Computed values

With r2SCAN+rVV10, we obtain for a surface Ga atom (bonded to 3 As, and to N of the adsorbate; 0.6 Å below the adsorbate-free surface's top heavy atom) beside intact adsorbed NH3 on clean In0.5Ga0.5As(110) surface (adsorbed at an areal density of 0.69/nm²) (remark: the alloy is an ordered stand-in) a length of the shortest gallium–arsenic bond of 2.46 Å, a longest Ga-As bond distance of 2.47 Å and a bond length between surface Ga and adsorbate N of 2.10 Å.
Calculations on carbon on the aluminum sublattice at a threading edge dislocation with b = 1/3⟨11-20⟩ in AlN [P6_3mc, no. 186] (Burgers vector 1/3⟨11-20⟩, line along [0001], glide plane (1-100), core structure: 4 ring, one defect per 10.0 Å of line) with HSE06 on r2SCAN geometries (remark: the same calculation in r2SCAN missed its lab check in Si; the clean core has a lower form, which was corrected for; the core shifts or is rebuilt, so it depends on the defects' spacing) yield a defect–dislocation binding energy for q = +1, positive for attraction of 5.22 eV and a defect–dislocation binding energy for q = 0, positive for attraction of 5.63 eV.
Calculations on F on S's site in 2H-MoS2 [P63/mmc] (net spin 0 μB at charge +1 and 1 μB at charge 0) with r2SCAN (remark: such energies were too low in their lab check) yield a photon energy of vertical emission on electron capture at charge +1, if radiative of 0.29 eV, a vertical photoionization energy for electron emission from charge state 0 of 0.91 eV, a vertical transition energy for radiative hole capture, initial charge state 0 of 0.08 eV and a Franck-Condon photoionization energy for hole release from charge +1 of 0.70 eV.
With ωB97X-D3(BJ), we obtain for gaseous Co(CH3O)(EtCp) a μ_tot of 1.47 D.
With LAK on r2SCAN geometries, we obtain for an In atom (bonded to 5 O and 1 H; to 6 O without the defect; 2.07 Å from the defect) at an O vacancy holding one H (charge -1; as H on metal; the missing O was bonded to 4 In; nearest metals In at 2.1 Å, In at 2.2 Å, In at 2.3 Å, In at 2.4 Å and Ga at 2.7 Å) in amorphous In-Ga mixed oxide with a molar In-to-Ga ratio of 2:1 (remark: such values missed their lab check, which had only other elements; a learned potential made the glass; it may ionize in a larger cell; metals trap two of the electrons, and in HSE06 such forms are almost never as stable as charge +1; the sign means little, as η is near 1) a ¹¹⁵In nuclear quadrupole coupling constant (C_Q) of 251 MHz.
Calculations on the 11 O atoms (those within 4 Å of the defect) at an O vacancy (charge +2; the missing O was bonded to 2 In and 1 Ga; nearest metals Ga at 2.3 Å, In at 2.5 Å, In at 2.5 Å, Ga at 2.6 Å and In at 2.9 Å) in amorphous In-Ga mixed oxide with a molar In-to-Ga ratio of 3:1 with r2SCAN (remark: not checked against measurements; a learned potential made the glass; without the cell's charged background, about 0.2 eV higher per unit of positive charge) yield a mean O 1s ΔBE (initial state, same atoms, defective minus defect-free) of 0.26 eV.
With HSE06 (partly with r2SCAN force constants) + T-matrix and Boltzmann transport, we obtain for Co replacing Ga in GaInZnO4 [R3m, no. 160] (ordered structure, neutral defect with 2 unpaired electrons, defect concentration 1×10²⁰ cm⁻³, T = 300 K, RTA) (remark: the same calculation in r2SCAN missed its lab check; leaves out scattering by the defect's spin or reorientation; the real, disordered material conducts heat much less well) a MFP below which phonons contribute 50% of the lattice thermal conductivity of 150 nm.
With HSE06, we obtain for an Al–Mg defect pair (Al_Si–Mg_Si) in beta-Si3N4 (charge 0, spin 1/2, about C1 symmetry, nucleus: N with 2 Si at 1.65 to 1.66 Å and 1 Mg at 1.91 Å, 3.11 Å from the atom with the most spin) a nitrogen-14 hyperfine interaction tensor eigenvalue closest to zero of -0.09 MHz, a principal component of A(¹⁴N) with the second-largest magnitude of -0.22 MHz, an A(¹⁴N) principal value (largest in magnitude) of 5.77 MHz and a core-polarization correction to the ¹⁴N Fermi-contact hyperfine coupling of -1.89 MHz.